{"compound": "Pca2_1 Hf0.5Zr0.5O2(001) ferroelectric capacitor with TiN(110) top and bottom electrodes in short circuit", "system": "8 cation planes thick, ordered alloy, rock-salt TiN strained to fit the film, abrupt single-domain model, polarization counted from cubic fluorite, at the interface that the polarization points away from", "method": "r2SCAN+rVV10", "remark": "not checked against measurements; the film reconstructed here", "areal density of contacts from the film's O to the electrode's Ti [per nm²]": 15.1, "shortest length of contacts from the film's O to the electrode's Ti [Å]": 2.01, "mean length of contacts from the film's O to the electrode's Ti [Å]": 2.09, "areal density of contacts from the film's Zr to the electrode's N [per nm²]": 3.8, "shortest length of contacts from the film's Zr to the electrode's N [Å]": 2.24, "mean length of contacts from the film's Zr to the electrode's N [Å]": 2.44}